{"compound": "tetragonal AlInAs2(100) [zincblende (110)]/cubic HfO2(110) interface", "method": "r2SCAN+rVV10 with HSE06 band edges", "band offset VBM(AlInAs2) − VBM(HfO2) [eV]": 3.75, "band offset CBM(AlInAs2) − CBM(HfO2) [eV]": -0.289}
{"compound": "monoclinic ZrTe3(10-1)/hexagonal WC(10-11) stack, fit 4", "method": "r2SCAN+rVV10", "work of interfacial separation [J/m²]": 2.21, "minimum distance across the interface d_min [Å]": 2.33, "contact potential difference [eV]": 0.441}
{"compound": "Ru on BP(110)", "method": "DFT-r2SCAN", "specific interfacial energy [J/m²]": 1.77}
{"compound": "tetragonal AgInSe2(110)/cubic RbH(100) stack, fit 3", "method": "r2SCAN+rVV10", "work of interfacial separation [J/m²]": 0.573, "minimum distance across the interface d_min [Å]": 1.75, "dipole-induced potential shift at the interface [eV]": 1.49}